crystal; space group; theory; structural energy difference relative to the P41212 form [meV atom⁻¹]
alpha-quartz silicon dioxide; P3₁21; SevenNet-0 (machine-learned potential); 7.54